Computed values

Calculations on the reaction O-H* + Ru(EtCp)2 → O-Ru(EtCp)* + EtCpH (Ru(EtCp)2 = bis(ethylcyclopentadienyl)ruthenium) at a full inhibitor layer of acetylacetone (enol) (bound by Hacac + OH* → C5H7O2* + H2O; 3.6 per nm²) on amorphous Al2O3 with 7.2 OH/nm² (supercell area 1.11 nm², p_gas = 10 Pa) with transition-state theory on optB88-vdW//r²SCAN+rVV10 (remark: not checked against measurements; crowded by its periodic images; from a constrained structure, not a true saddle; one patch of a glass that a learned potential made; the slab has a lower form; with estimated vibrations) yield a log10 of the forward rate constant from the adsorbed state (s⁻¹) at 250 °C of -31.1.
Calculations on the reaction O-[C3H9Si]* + AlEt3 → O-AlEt2* + [C3H9Si]Et (AlEt3 = triethylaluminium) at a full inhibitor layer of (dimethylamino)trimethylsilane (bound by SiMe3(NMe2) + H* → SiC3H9* + C2H7N; 2.8 per nm²) on amorphous SiO2 with 4.1 OH per nm² (1.45 nm² cell, gas at 10 Pa) with transition-state theory on rev-vdW-DF2//r²SCAN+rVV10 (remark: not checked against measurements; one patch of a glass that a learned potential made; the slab has a lower form; with estimated vibrations) yield a log10 of the forward rate constant from the adsorbed state (s⁻¹) at 250 °C of -8.3.
Calculations on the reaction N-H* + Si2Cl6 → N-SiCl3* + SiHCl3 on amorphous Si3N4 with surface densities of 4.3 NH2 and 4.3 NH per nm² (supercell area 1.16 nm², p_gas = 10 Pa) with transition-state theory on optB88-vdW//r²SCAN+rVV10 (remark: r2SCAN+rVV10 missed its lab check on sticking probabilities; a higher saddle may lie on the way; includes a surface proton's move; its edge-sharing tetrahedra may be unusually reactive; one patch of a glass that a learned potential made; the slab has a lower form; with estimated vibrations) yield a log10 of the forward rate constant from the adsorbed state (s⁻¹) at 250 °C of 6.2.
Calculations on the reaction [C5H4N]* + Ru(EtCp)2 → EtCp* + [C5H4N]Ru(EtCp)* (Ru(EtCp)2 = bis(ethylcyclopentadienyl)ruthenium) at a full inhibitor layer of pyridine (bound by pyridine → C5H4N* + ½ H2; 4.7 per nm²), less one molecule per cell, on clean W(110) (supercell area 1.48 nm², p_gas = 10 Pa) with transition-state theory on rev-vdW-DF2//r²SCAN+rVV10 (remark: not checked against measurements; from a constrained structure, not a true saddle; with estimated vibrations) yield a log10 of the forward rate constant from the adsorbed state (s⁻¹) at 250 °C of -20.1.
Calculations on the reaction [C2H5S]* + Hf(NMe2)4 → NMe2* + [C2H5S]Hf(NMe2)3 (Hf(NMe2)4 = tetrakis(dimethylamido)hafnium) at a full inhibitor layer of ethanethiol (bound by EtSH → C2H5S* + ½ H2; 6.1 per nm²), less one molecule per cell, on clean Cu(111) (supercell area 1.48 nm², p_gas = 10 Pa) with transition-state theory on optB88-vdW//r²SCAN+rVV10 (remark: not checked against measurements; from a constrained structure, not a true saddle; with estimated vibrations) yield a log10 of the forward rate constant from the adsorbed state (s⁻¹) at 250 °C of -10.4.
With transition-state theory on HSE06-D3(BJ)//r²SCAN+rVV10, we obtain for the reaction Ru(cymene)(chd) → Ru(cymene)* + chd (Ru(cymene)(chd) = (1,3-cyclohexadiene)(p-cymene)ruthenium) on amorphous HfO2 with 6.7 OH/nm² (supercell area 1.19 nm², p_gas = 10 Pa) (remark: r2SCAN+rVV10 missed its lab check on sticking probabilities; a lower path may exist; crowded by its periodic images; one patch of a glass that a learned potential made; with estimated vibrations) a log10 of the forward rate constant from the adsorbed state (s⁻¹) at 250 °C of -20.1.
Calculations on the reaction Ru(PhEt)(Et-chd) → Ru(PhEt)* + Et-chd* (Ru(PhEt)(Et-chd) = (1-ethyl-1,4-cyclohexadiene)(ethylbenzene)ruthenium) at a full inhibitor layer of bis(dimethylamino)dimethylsilane (bound by SiMe2(NMe2)2 → SiC6H17N2* + ½ H2; 1.9 per nm²) on clean Ru(0001) (supercell area 1.57 nm², p_gas = 10 Pa) with transition-state theory on optB88-vdW//r²SCAN+rVV10 (remark: not checked against measurements; a higher saddle may lie on the way; from a constrained structure, not a true saddle; the inhibitors move aside, over an unknown barrier; with estimated vibrations) yield a log10 of the forward rate constant from the adsorbed state (s⁻¹) at 250 °C of -15.7.
With transition-state theory on optB88-vdW//r²SCAN+rVV10, we obtain for the reaction BuSH → SBu* + H* (by S-H scission, with the H going to the surface's N; BuSH = butanethiol) on bare (100) face of TiN (supercell area 1.16 nm², p_gas = 10 Pa) (remark: r2SCAN+rVV10 missed its lab check on sticking probabilities; with estimated vibrations) a log10 of the forward rate constant from the adsorbed state (s⁻¹) at 250 °C of 11.1.